Ga2In4NPSb4 (Pmm2, #25)
functional: HSE06
remark: doubtful: the cell and its end members may not have kept one structure
formation energy referenced to the Pmm2 phases of In6NPSb4 and Ga6NPSb4: 57.68 meV atom⁻¹